DFT results

* Mn (P4132), (001) surface, 7.4 Å film: DFT (LDA) (remark: doubtful) D(E) averaged from about 0.2 eV below to about 0.2 eV above E_F 1.571 states/eV per atom
* beta-Sn, (100) surface plane, 11.9 Å thin film: DFT-PBE D(E) averaged from about 0.2 eV below to about 0.2 eV above E_F 0.505 states/eV per atom
* TiTaC (Imma), (110) surface, 4.3 Å film: DFT-PBEsol D(E) averaged from about 0.2 eV below to about 0.2 eV above E_F 0.629 states/eV per atom
* AlSb (Cmcm), (110) surface, 12.5 Å film: DFT-PBEsol D(E) averaged from about 0.2 eV below to about 0.2 eV above E_F 0.442 states/eV per atom
* L11 CuNi (R-3m): DFT (r2SCAN) (remark: doubtful) D(E) averaged from about 0.2 eV below to about 0.2 eV above E_F 0.799 states/eV per atom
* Li3Al2 (R-3m), (0001) surface, 14.1 Å film: PBE+D3(BJ) D(E) averaged from about 0.2 eV below to about 0.2 eV above E_F 0.471 states/eV per atom
* Sb, (0001)-cut slab, thickness: approx. 7 Å: DFT-PBEsol (remark: doubtful) D(E) averaged from about 0.2 eV below to about 0.2 eV above E_F 0.104 states/eV per atom
* Al4TaTi (Amm2, no. 38), (010) surface plane, 3.9 Å thin film: DFT (LDA) D(E) averaged from about 0.2 eV below to about 0.2 eV above E_F 0.718 states/eV per atom